compound  system  theory  remark  result
amorphous InGaZnO<sub>4</sub>  O atom (neighbours Ga at 1.93 Å (which has 4 O), Zn at 2.01 Å (5 O), Zn at 2.06 Å (4 O), In at 2.23 Å (6 O); 3.59 Å from the defect) at an O vacancy (charge +2; the missing O was bonded to 1 In and 3 Zn; nearest metals Zn at 2.0 Å, In at 2.2 Å, Zn at 2.4 Å, Zn at 2.7 Å and Zn at 3.3 Å)  r²SCAN  not checked against measurements; a learned potential made the glass; includes a lasting rearrangement of the glass; without the cell's charged background, about 0.2 eV higher per unit of positive charge; with the core hole its sign may differ  initial-state O 1s binding-energy shift (relative to its element's mean in the defect-free film) 0.54 eV; initial-state O 1s binding-energy shift (relative to the same atom without the defect) 0.51 eV
(benzene)(1,3-cyclohexadiene)ruthenium adsorbed on α-cristobalite SiO2(101) with 2.4 OSiMe3 and 2.4 OH per nm²  coverage 0.61 per nm², intact  r2SCAN+rVV10  one of several forms of this termination  deformation energy of the surface 0.02 eV; deformation energy of the adsorbate 0.01 eV; interaction energy of the deformed adsorbate and surface -0.55 eV; nonlocal dispersion term of the adsorption energy -0.39 eV